First-principles data

Crystal & Symmetry & measured & Functional & Result \\
\hline
Ag$_{23}$AuBO$_{32}$As$_{7}$ & P1, #1 & - & r2SCAN meta-GGA & density 6.85 g/cc; decomposition energy ΔE$_{d}$ (compound minus competing phases) 31 meV per atom; cohesive energy E$_{c}$ 3.67 eV/atom \\
LiGaGeO4 & R3 & - & r2SCAN meta-GGA & density 4.07 g/cc; decomposition energy ΔE$_{d}$ (compound minus competing phases) -14 meV per atom; cohesive energy E$_{c}$ 4.88 eV/atom \\
Ti$_{16}$BaN$_{20}$ & R-3m, #166 & - & r2SCAN meta-GGA & density 4.51 g/cc; decomposition energy ΔE$_{d}$ (compound minus competing phases) 44 meV per atom; cohesive energy E$_{c}$ 6.40 eV/atom; electronic density of states at the Fermi level N(E$_{F}$) 0.22 per eV per atom \\
BiPbBaSbO$_{6}$ & Pmn2$_{1}$, #31 & - & r2SCAN meta-GGA & density 7.98 g/cc; cohesive energy E$_{c}$ 4.46 eV/atom \\
BiY$_{3}$CaSi$_{3}$O$_{13}$ & P-3, #147 & - & r2SCAN meta-GGA & density 5.13 g/cc; decomposition energy ΔE$_{d}$ (compound minus competing phases) 10 meV per atom; cohesive energy E$_{c}$ 6.48 eV/atom \\
Al$_{2}$WTi$_{3}$ & P-3m1, #164 & - & r2SCAN meta-GGA & density 6.62 g/cc; decomposition energy ΔE$_{d}$ (compound minus competing phases) -31 meV per atom; cohesive energy E$_{c}$ 5.24 eV/atom; electronic density of states at the Fermi level N(E$_{F}$) 0.33 per eV per atom \\
MgK$_{2}$Br$_{4}$ & I4/mmm, #139 & - & r2SCAN+rVV10 & density 3.15 g/cc; decomposition energy ΔE$_{d}$ (compound minus competing phases) 37 meV per atom; cohesive energy E$_{c}$ 3.21 eV/atom \\
RbAsS6 & Pmn2_1 & - & r2SCAN+rVV10 & density 2.67 g/cc; decomposition energy ΔE$_{d}$ (compound minus competing phases) 48 meV per atom; cohesive energy E$_{c}$ 3.15 eV/atom \\
InCdLiI$_{4}$ & Pnma, #62 & - & r2SCAN meta-GGA & density 4.95 g/cc; decomposition energy ΔE$_{d}$ (compound minus competing phases) 28 meV per atom; cohesive energy E$_{c}$ 2.27 eV/atom \\
Ta$_{7}$Te$_{4}$Se$_{9}$ & R3, #146 & - & r2SCAN+rVV10 & density 9.07 g/cc; cohesive energy E$_{c}$ 5.40 eV/atom \\
Re$_{2}$Mn$_{4}$Fe$_{8}$Si$_{4}$Bi$_{5}$ & Cmmm, #65 & - & r2SCAN meta-GGA & density 9.68 g/cc; decomposition energy ΔE$_{d}$ (compound minus competing phases) 303 meV per atom; cohesive energy E$_{c}$ 4.03 eV/atom; electronic density of states at the Fermi level N(E$_{F}$) 0.48 per eV per atom \\
NiZnP & P4/nmm & - & r2SCAN meta-GGA & density 6.60 g/cc; decomposition energy ΔE$_{d}$ (compound minus competing phases) 41 meV per atom; cohesive energy E$_{c}$ 3.51 eV/atom; electronic density of states at the Fermi level N(E$_{F}$) 0.39 per eV per atom \\
AlGaS$_{3}$ & Cmc2$_{1}$, #36 & - & r2SCAN+rVV10 & density 3.28 g/cc; decomposition energy ΔE$_{d}$ (compound minus competing phases) 5 meV per atom; cohesive energy E$_{c}$ 4.24 eV/atom \\
CsHf11Bi3 & P-3m1 & - & r2SCAN+rVV10 & density 11.39 g/cc; decomposition energy ΔE$_{d}$ (compound minus competing phases) 7 meV per atom; cohesive energy E$_{c}$ 5.63 eV/atom; electronic density of states at the Fermi level N(E$_{F}$) 0.52 per eV per atom \\
HoCo2In & Pmma & - & r2SCAN meta-GGA & density 9.25 g/cc; decomposition energy ΔE$_{d}$ (compound minus competing phases) 4 meV per atom; electronic density of states at the Fermi level N(E$_{F}$) 0.53 per eV per atom \\
Ge$_{3}$As$_{2}$Te$_{6}$ & R3m, #160 & Ge3As2Te6 (trigonal, R-3m): density = 6.29 g/cm³ (X-ray density) & rev-vdW-DF2 & density 6.15 g/cc; decomposition energy ΔE$_{d}$ (compound minus competing phases) 4 meV per atom \\